DFT results

monoclinic Ba₃AgCoFeO₈ (space group Cm) | r2SCAN+U (remark: the magnetic order is undecided) | net spin moment 0.57 μB per atom
SrCrF4 (space group I4/mcm) | DFT (HSE06) | Eg (HSE06 starting point for G₀W₀) 4.31 eV